Calculated properties

formula	symmetry	system	method	mean outward NN displacement Δr around the defect [angstrom]	largest host-atom relaxation distance [angstrom]
Zr4C3N	Pm-3m	neutral C vacancy, 32-atom cell	PBE	0.087	0.091
Si4GeSn3	No. 160	neutral point defect Si_Ge, calculated in a cell of 32 atoms	PBEsol	-0.041	0.042
rocksalt InN	-	neutral point defect V_In, calculated in a cell of 32 atoms	PBE	0.164	0.164
CdHgSSe	Pmm2	neutral Se-on-Hg antisite, 32-atom cell	PBE	-0.031	0.578
ZrMoN2	No. 174	neutral point defect V_Mo (site 2 of 3), calculated in a cell of 36 atoms	PBE	0.077	0.144
SnSi11	No. 8	neutral point defect Sn_Si (site 7 of 11), calculated in a cell of 36 atoms	r²SCAN	0.160	0.200
GaSc3O6	No. 148	neutral point defect V_Sc (site 2 of 2), calculated in a cell of 40 atoms	r²SCAN	0.206	0.223
InAlN2	No. 8	neutral point defect V_Al (site 2 of 3), calculated in a cell of 36 atoms	PBEsol	0.254	0.321
Ge3N4	No. 220	neutral point defect V_Ge, calculated in a cell of 28 atoms	PBE	0.028	0.101
CrMnB2	No. 38	neutral point defect V_Cr, calculated in a cell of 24 atoms	PBEsol	-0.042	0.057
FeB-type HfSi	-	neutral point defect V_Hf, calculated in a cell of 32 atoms	r²SCAN	-0.070	0.103
Zn2SeS	No. 115	neutral point defect V_Se, 32-atom simulation cell, +2% equibiaxial strain parallel to (001)	PBEsol	-0.181	0.700